DFT results

When monoclinic (P21/c) HfO2 with Ca on 3.12% of the cation sites and compensating vacancies on 1.56% of the O sites (clamped to the polar phase's (001) plane at 0% biaxial strain, in its own lowest orientation, one quasi-random Hf31CaO63 cell) is calculated with LDA (remark: not checked against measurements), the shortest edge of the pseudocubic cell is 4.981 Å, the middle edge of the pseudocubic cell is 5.185 Å and the longest edge of the pseudocubic cell is 5.225 Å.
We ran HISS + transition-state theory with a kT/h prefactor on near-interfacial oxygen vacancy in the Al2O3/GaN(0001) system (0.8 Å into the amorphous Al2O3 from interface 1, the Ga face, (0001), of GaN against Al2O3, total charge +1, reaction: H in the O vacancy → the vacancy + H on a nearby anion) (remark: one path at one site in one model; not checked against measurements) and found that its log10 of the zero-point-corrected forward rate per second (at 125 °C) is -19.3 and its log10 of the zero-point-corrected forward rate per second (at 400 °C) is -5.9.
When the reaction 1.321 TaSi2(s) + TaBr5(g) → 0.4643 Ta5Si3(s) + 5/4 SiBr4(g) is calculated with r²SCAN+rVV10//rev-vdW-DF2 (remark: this method missed its lab check, putting depositions too far uphill), the electronic reaction energy is -0.16 eV, the reaction free energy with each gas at 1 bar (200 °C) is -0.28 eV, the reaction free energy with each gas at 1 bar (300 °C) is -0.31 eV and the reaction free energy with each gas at 1 bar (400 °C) is -0.33 eV.
We ran rev-vdW-DF2 on SiCl3N(CH3)2 adsorbed on the (110) facet of tetragonal-phase MoSi2 terminated by molybdenum and silicon and found that its zero-point energy change on adsorption is -0.01 eV, its net Bader charge on the adsorbate is -0.85 e, its work function change on adsorption (one adsorbate per 1.25 nm²) is 0.24 eV and its highest harmonic wavenumber of the adsorbate is 3013 cm-1.
We ran PBE0-D3(BJ) on the gas-phase reaction Zr(SiH3)Cl3 → ZrCl3 + SiH3 (remark: not checked against measurements) and found that its bond dissociation enthalpy at 298 K is 225.8 kJ/mol and its reaction entropy at 298 K and 1 bar is 153 J/(mol K).
We ran LAK on r²SCAN geometries on a Zn atom (neighbours O at 1.92, 1.92 and 2.00 Å; nearest metal Ga at 2.68 Å; 1.82 Å from the defect) at an O vacancy (charge +1; the missing O was bonded to 1 Ga and 2 Zn; nearest metals Ga at 1.6 Å, Zn at 1.8 Å, Zn at 2.3 Å, Ga at 3.1 Å and Ga at 3.5 Å) in amorphous Ga-Zn oxide (Ga:Zn = 1:1) (remark: not checked against measurements; a learned potential made the glass; the isotropic part lacks core polarization; this form is never the stable one in HSE06) and found that its isotropic ⁶⁷Zn hyperfine coupling is 69.0 MHz, its principal ⁶⁷Zn hyperfine value (smallest in size) is 56.0 MHz, its principal ⁶⁷Zn hyperfine value (middle in size) is 62.0 MHz and its principal ⁶⁷Zn hyperfine value (largest in size) is 88.0 MHz.
We ran rev-vdW-DF2//r²SCAN+rVV10 on the reaction Zr* + 4 F* + Htfac(g) → Zr vacancy + ZrF3(tfac)(g) + HF(g) (tfac = trifluoroacetylacetonate) at a top Zr atom (originally bonded to 6 F) on β-ZrF4(100) (1.54 nm² cell) (remark: r2SCAN+rVV10 missed its lab check on which materials etch) and found that its overall reaction energy per atom removed is 2.55 eV.
We ran rev-vdW-DF2 on the reaction 2 RuSi(s) + SiH3CH3(g) → Ru2Si3(s) + H2(g) + CH4(g) (remark: not checked against measurements) and found that its electronic reaction energy is -1.07 eV, its reaction free energy with each gas at 1 bar (200 °C) is -1.46 eV, its reaction free energy with each gas at 1 bar (300 °C) is -1.54 eV and its reaction free energy with each gas at 1 bar (400 °C) is -1.63 eV.
When a freestanding 1.2-nm-thick (110)-oriented thin film of cubic CoAl in #221 (6 layers of atoms, upper face decorated with ordered nitrogen adatoms at an areal density of 8.9 nm⁻²) is calculated with PBEsol (remark: the adsorbed layer is unstable against desorbing as molecules), the relaxed interlayer spacing (layers 1 and 2 from the top) is 2.081 Å, the relaxed interlayer spacing (layers 2 and 3 from the top) is 1.998 Å and the relaxed interlayer spacing (layers 3 and 4 from the top) is 1.998 Å.
When an In atom (bonded to 6 O; 2.63 Å from the defect) at interstitial H (charge +1; as a hydroxyl; nearest metals Ga at 2.4 Å, In at 2.5 Å, Ga at 2.5 Å, In at 2.5 Å and In at 2.6 Å) in amorphous In-Ga oxide (In:Ga = 3:1) is calculated with LAK on r²SCAN geometries (remark: such values missed their lab check, which had only other elements; a learned potential made the glass; the structure isn't a minimum in HSE06), the quadrupole coupling C_Q of ¹¹⁵In is 267 MHz.
We ran optB88-vdW//rev-vdW-DF2 on the reaction cyclo[CCHCH2CH2CHCH]* → cyclo[CCHCH2CHCHCH]* + H* on Co(0001) (remark: the same calculation in rev-vdW-DF2 missed its lab check) and found that its activation barrier from the adsorbed reactant is 0.36 eV.
When an In atom (bonded to 5 O at 2.07 to 2.33 Å) in a-InZnO (In:Zn = 1:1) (pristine, quenched model 3) is calculated with r²SCAN with semicore states (remark: such values missed their lab check, which had only other elements; a learned potential made the glass), the quadrupole coupling C_Q of ¹¹⁵In is 255 MHz.
When a Ga atom (bonded to 4 O; 2.28 Å from the defect) at an O vacancy (charge +2; the missing O was bonded to 3 Ga; nearest metals Ga at 2.0 Å, Ga at 2.2 Å, Ga at 2.3 Å, Ga at 3.2 Å and Ga at 3.9 Å) in a-InGaO (In:Ga = 1:5) is calculated with r2SCAN (remark: such values missed their lab check; a learned potential made the glass), the quadrupole coupling C_Q of ⁷¹Ga is -32.0 MHz and the field-gradient asymmetry η is 0.46.
We ran r²SCAN-D4/SMD//B3LYP-D4 with 12 explicit outer waters on the aqueous equilibrium [Fe(H2O)6]²⁺ + C3H2O4²⁻ ⇌ [Fe(C3H2O4)(H2O)4] + 2 H2O (ligand, in any protonation state: malonate) (remark: the same calculation in ωB97M-V/SMD missed its lab check; the method's mean absolute error on like measurements is 1.9 log units) and found that its log10 of the binding constant at 25 °C is 6.5.
When an O atom (neighbours Ga at 1.87 Å (which has 4 O), Zn at 2.01 Å (4 O), In at 2.09 Å (5 O); 2.37 Å from the defect) at an O vacancy (charge +2; the missing O was bonded to 2 In and 1 Zn; nearest metals Zn at 2.1 Å, In at 2.4 Å, In at 2.4 Å, Zn at 3.0 Å and In at 3.3 Å) in amorphous multicomponent oxide with In, Ga and Zn cations in a mole ratio of 5:1:6 (broadening = 1 eV, energy calibrated to expt. ZnO peak) is calculated with LAK with a full core hole on r²SCAN geometries (remark: such values missed their lab check; a learned potential made the glass; includes a lasting rearrangement of the glass), the onset of the O K-edge absorption (where the cross-section reaches 0.25 Mb) is 531.53 eV, the centroid of the O K-edge absorption (over 528 to 548 eV) is 538.42 eV, the peak energy of the O K-edge absorption (1st of 3 peaks) is 532.6 eV, the peak energy of the O K-edge absorption (2nd of 3 peaks) is 537.3 eV and the peak energy of the O K-edge absorption (3rd of 3 peaks) is 544.4 eV.
When polar Pca2₁ HfO2 with cation-site fractions of 6.25% Al and 6.25% Nb (fully relaxed (zero stress), one Hf28Al2Nb2O64 SQS realization, single ferroelectric domain, Voigt axes 1 ∥ long lattice vector and 3 ∥ P counted from fluorite) is calculated with r²SCAN+rVV10 (remark: not checked against measurements), the elastic constant C44 is 91 GPa, the elastic constant C55 is 84 GPa and the elastic constant C66 is 124 GPa.
We ran HSE06-D3//r²SCAN+rVV10 on TiCl4 over fluorinated c-Y2O3(111) (bixbyite, 3.1 F_br per nm²) (undissociated, 0.52 molecules/nm²) (remark: not checked against measurements; partly dissociated, with a bond stretched by over 18%; a bond of the surface opens) and found that its adsorption energy (negative if bound) is -3.08 eV.
When the gas-phase dissociative electron attachment e⁻ + Sb(vinyl)2 → Sb(vinyl)⁻ + C2H3 is calculated with CCSD(T)//ωB97X-D3(BJ) (remark: not checked against measurements), the thermochemical threshold energy at 0 K is 1.48 eV.
When an O atom (bonded to O, and to Si of the surface; one of 2 alike) of intact adsorbed O2 on pristine CoSi2(111) terminated by a complete Si–Co–Si triple layer (adsorbed at an areal density of 0.91/nm²) is calculated with RPBE ΔSCF on r²SCAN+rVV10 geometries (remark: its lab check passed, but had no case like this; at best metastable, as a reacted form is lower; a bond of the surface opens), the core-level O 1s binding energy (from the Fermi level, calibrated to one measured line) is 530.76 eV.
We ran PBE0-D3(BJ)/SMD//B3LYP-D4 on Ge–Si bond scission in aqueous GeH2(SiH3)-SiH3, a molecular model of SiGe, by H2O with the aid of NH3 (3 additional explicit water molecules, 1 M etchant, direct pathway without adduct formation) (remark: this method missed its lab check; no saddle was found, so a constrained structure stands in for it) and found that its Gibbs energy of the first transition state relative to the separated reactants (Ge-O forms, Ge-Si breaks and H transfer, 25 °C) is 152.8 kJ/mol.
We ran scalar-relativistic r²SCAN on an isolated system of one neutral sulfur atom and one neutral bismuth atom (lowest-energy spin-unrestricted solution found) and found that its expectation value of S² (0.7 Å apart) is 0.76, its expectation value of S² (0.8 Å apart) is 0.76, its expectation value of S² (0.9 Å apart) is 0.76, its expectation value of S² (1 Å apart) is 0.76, its expectation value of S² (1.1 Å apart) is 0.76 and its expectation value of S² (1.2 Å apart) is 0.76.
We ran r²SCAN + SOC on Zr2SnC MAX phase (r²SCAN geometry) and found that its product ρλ of resistivity and mean free path (constant mean free path, along a) is 12.4 ×10⁻¹⁶ Ω m², its product ρλ of resistivity and mean free path (constant mean free path, along c) is 25.2 ×10⁻¹⁶ Ω m² and its product ρλ of resistivity and mean free path (constant mean free path, from the conductivity's mean over directions) is 14.9 ×10⁻¹⁶ Ω m².
We ran r²SCAN+rVV10 on polar orthorhombic (Pca21) HfO2 with N on 6.25% of the anion sites and compensating vacancies on 3.12% of the O sites (stress-free, Hf32O58N4 cell, single domain, axis 1 the long one and 3 along the polarization as counted from fluorite) (remark: not checked against measurements) and found that its elastic constant C44 is 82 GPa, its elastic constant C55 is 85 GPa and its elastic constant C66 is 114 GPa.
When perovskite SrZrO3 with 2 Ba for Sr in 8 formula units (one quasi-random cell, stress-free, space group P21/m) is calculated with DD-PBE0 on r²SCAN+rVV10 geometries (remark: not checked against measurements), the computed band gap is 5.55 eV.
When Ir_Si in sinoite (Si2ON2) is calculated with r²SCAN with HSE06 band edges, the lowest stable charge is -4 e.
We ran PBEsol on HSE06 geometries on C on O's site next to C on O's site in monoclinic HfO2 in P21/c (charge +1, spin 1/2, on the O site with 3 Hf at a mean 2.08 Å and the O site with 3 Hf at a mean 2.08 Å, about C1 symmetry, nucleus: C with 1 C at 1.30 Å and 3 Hf at 2.22 to 2.67 Å, part of the defect, 1.3 Å from the atom with the most spin) and found that its isotropic ¹³C hyperfine coupling a is 9.54 MHz, its axial ¹³C hyperfine coupling b (A∥ = a + 2b) is 21.6 MHz and its net spin on the atom (in its Voronoi cell) is 0.243 electrons.
When the band of the antisymmetric Si-N stretch of NH bonded to two Si (one mode per cell) at the reacting site after the step N-H* + SiH2I2 → N-SiH2I* + HI on β-Si3N4(0001) with 6.0 NH2 and 6.0 NH per nm² (1.5 nm² cell) is calculated with rev-vdW-DF2 (remark: such values missed their lab check in r2SCAN+rVV10; the product may have lower forms), the harmonic wavenumber is 962 cm-1.
We ran ωB97M-V//ωB97X-D3(BJ) on the gas-phase dissociative ionization e⁻ + PCl2(OSiMe3) → PCl(OSiMe3) + Cl⁺ + 2 e⁻ (remark: not checked against measurements) and found that its thermochemical threshold energy at 0 K is 16.57 eV.
When C_O in monoclinic Ga2O3 (4i site, CN = 3 (Ga), mean d = 1.87 Å) is calculated with r²SCAN with HSE06 band edges (remark: the host's gap may be too narrow), the transition level above valence band (0/-1) is 3.44 eV and the transition level below conduction band (0/-1) is 0.76 eV.
When P42/nmc tetragonal ZrO2 containing 9.38% aluminum and 9.38% vanadium on the metal sites (σ = 0, single SQS configuration, Zr26Al3V3O64) is calculated with r²SCAN+rVV10 (remark: the tetragonal cell is distorted, and is tetragonal only on average), the effective coordination number of O is 2.8 and the mean bond length of O is 2.044 Å.
We ran HSE06 on r²SCAN geometries on an In atom (neighbours O at 2.02, 2.07, 2.08 and 2.18 Å; nearest metal Ga at 2.98 Å; 1.85 Å from the defect) at an O vacancy holding one H (charge 0; as H on metal; the missing O was bonded to 2 In, 1 Ga and 1 Zn; nearest metals In at 1.9 Å, In at 2.1 Å, Zn at 2.2 Å, Ga at 3.3 Å and Ga at 3.4 Å) in InGaZnO4 with an amorphous structure (remark: a learned potential made the glass; it may ionize in a larger cell; this form is never the stable one in HSE06) and found that its net s spin on the atom (in its PAW sphere) is 0.015 electrons, its net p spin on the atom (in its PAW sphere) is 0.018 electrons and its net d spin on the atom (in its PAW sphere) is 0.012 electrons.
We ran RPBE on the (110)//(0001) interphase boundary between BCC W and C40-structured VSi2 (stack order bottom → top, 10:4 coincidence-lattice match, strained by at most 0.5%, twist angle 4° between consecutive crystals' close-packed rows) (remark: the same calculation in r2SCAN missed its lab check; an idealized interface) and found that its work of adhesion (between the lower W and the upper VSi2) is 4.03 J/m².